DFT results

The band of the bend of OH bonded to Si (mixed with the Si-O stretch of OH bonded to Si; motion of the slab's own bonds; the lower in wavenumber of 2 such; 2 modes per cell) at the reacting site before the step O-Hf(C5H5)(OH)2* + H2O → O-Hf(OH)3* + CpH (earlier: HfCp(NMe2)3 binds at O-H and loses NMe2 as HNMe2, then H2O replaces the grafted group's NMe2 with OH, releasing HNMe2 (twice)) on hydroxylated α-cristobalite SiO$_{2}$(101) (single silanols, 4.9 OH/nm²) (A$_{cell}$ = 1.6 nm²) was studied in r2SCAN+rVV10 (remark: not checked against measurements), where its surface-normal component of the infrared intensity per cell equals 5.3 km/mol.